{"formula": "Zn₂SeO", "sg": "P-4m2", "xc": "LAK", "V/N [Å³/atom]": 17.1}
{"formula": "C₁₅Bi₂O₁₅W₃", "sg": "P-1", "case": "pressure: 1 GPa", "xc": "r2SCAN+rVV10", "calculated lowest direct band-gap energy E_dir [eV]": 2.213}
{"formula": "MgCu₂Cl₆", "sg": "C2/m", "xc": "DFT-LDA", "remark": "doubtful: the run may have ended in a false, metastable or unconverged electronic or spin state", "magnetic moment [μ_B/atom]": 0.00}
{"formula": "Nb₃SnC", "sg": "Cmcm", "case": "+3% equibiaxial strain in (100)", "xc": "GGA-PBEsol", "remark": "doubtful", "electronic density of states near the Fermi level (within about 0.2 eV) [states/eV per atom]": 0.696, "E(ε) − E(0) [meV per atom]": 16.84}
{"formula": "ZrVSi2O7", "sg": "C2", "case": "spins alternating (010) planes", "xc": "HSE", "calculated band-gap energy [eV]": 2.99}
{"formula": "Y8Te3Se", "sg": "Amm2", "xc": "HISS", "electronic density of states near the Fermi level (within about 0.4 eV) [states/eV per atom]": 0.577}
{"formula": "MoNiAg₂Al₆", "sg": "Amm2", "case": "pressure: 9 GPa", "xc": "DFT-LDA", "electronic density of states near the Fermi level (within about 0.2 eV) [states/eV per atom]": 0.316}
{"formula": "Li8Cu", "sg": "I4/mmm", "xc": "GGA-PBEsol", "E_form [eV/atom]": 0.03}
{"formula": "AuCuNiSn", "sg": "Ama2", "xc": "v2-sregTM", "electronic density of states near the Fermi level (within about 0.2 eV) [states/eV per atom]": 0.458}
{"formula": "InGa₄P₂As₃", "sg": "Imm2", "case": "uniaxially strained by -3% along [010]", "xc": "HSE", "lattice parameter along the a axis [angstrom]": 4.003, "unit cell dimension b [angstrom]": 19.49, "length of lattice vector c [angstrom]": 5.734, "crystal density [g/cm3]": 5.051, "average nearest-neighbor distance ⟨dNN⟩ [angstrom]": 2.401, "minimum first-shell coordination distance d_min of As [angstrom]": 2.422}
{"formula": "LaFe3Ge2", "sg": "P63/mmc", "case": "spins ferromagnetic", "xc": "vdW-DF2", "calculated band-gap energy [eV]": 0.00}
{"formula": "Mn₆CN₂", "sg": "P-31m", "case": "pressure: 10 GPa", "xc": "r²SCAN", "remark": "doubtful", "V/N [Å³/atom]": 9.6}
{"formula": "K₂AlF₆", "sg": "P-3m1", "xc": "GGA-PBEsol", "E_form [eV/atom]": -2.82}
{"formula": "CH₇N₇O₄", "sg": "Pc", "xc": "DFT-LDA", "calculated band-gap energy [eV]": 2.19}
{"formula": "Hg₃Mg₃SSe₅", "sg": "P3m1", "xc": "GGA-PBEsol", "remark": "without LO-TO splitting", "ω_max(Γ) [cm^-1]": 303}
{"formula": "AlBPSb", "sg": "Pm", "xc": "GGA-PBEsol", "V/N [Å³/atom]": 19.0}
{"formula": "FeAlSn", "sg": "I4mm", "xc": "SCAN", "magnetic moment [μ_B/atom]": 0.33}
{"formula": "ordered PtIn₀.₇₅Ga₀.₂₅", "sg": "I4/mmm", "xc": "GGA-PBEsol", "lattice parameter along the a axis [angstrom]": 4.489, "length of lattice vector c [angstrom]": 13.35, "crystal density [g/cm3]": 14.75, "average nearest-neighbor distance ⟨dNN⟩ [angstrom]": 2.763}
{"formula": "Nb₂Co₃Al₃", "sg": "P4mm", "case": "uniaxially strained by +2.25% along [110]", "xc": "PET-MAD-S 1.6 (machine-learned potential)", "V/N [Å³/atom]": 13.7}
{"formula": "Co₅AlCu", "sg": "I4mm", "xc": "EV93", "electronic density of states near the Fermi level (within about 0.2 eV) [states/eV per atom]": 1.031, "DOS spin polarization near EF [%]": -66.77, "max. atomic spin moment ms [μB]": 1.745}
{"formula": "Cu₄Ag₅", "sg": "I4/mmm", "xc": "SevenNet-0 (machine-learned potential)", "G_VRH [GPa]": 24.68, "isotropic Young's modulus in the Voigt–Reuss–Hill (VRH) scheme [GPa]": 68.53, "elastic modulus C11 [GPa]": 140.1, "elastic modulus C12 [GPa]": 72.13, "elastic modulus C13 [GPa]": 93.15, "elastic modulus C33 [GPa]": 125.7}
{"formula": "Rb3VTe4", "sg": "I-43m", "case": "on the lattice of K3VTe4", "xc": "GGA-PBEsol", "calculated lowest direct band-gap energy E_dir [eV]": 0.572}
{"formula": "Ge₆S₃Se₂Te", "sg": "Cm", "case": "-2.4% equibiaxial strain in (001)", "xc": "GGA-PBEsol", "E(ε) − E(0) [meV per atom]": 9.522, "mean in-plane stress σ∥ (positive = tensile) [GPa]": -2.706}
{"formula": "Sr₂CuO₂ClBr", "sg": "I4mm", "xc": "MACE-MPA-0 (machine-learned potential)", "G_VRH [GPa]": 28.55, "isotropic Young's modulus in the Voigt–Reuss–Hill (VRH) scheme [GPa]": 71.65, "elastic modulus C11 [GPa]": 127.7, "elastic modulus C12 [GPa]": 54.01, "elastic modulus C13 [GPa]": 27.25, "elastic modulus C33 [GPa]": 43.31}